Calculations on monoclinic Ta2PtS4Se2 (space group C2/m) with HSE06+D3(BJ) yield an average volume per atom of 18.9 Å^3/atom.
With r2SCAN, we obtain for cubic Bi3Cu4In4Sb (space group P-43m) an average volume per atom of 23.3 Å^3/atom.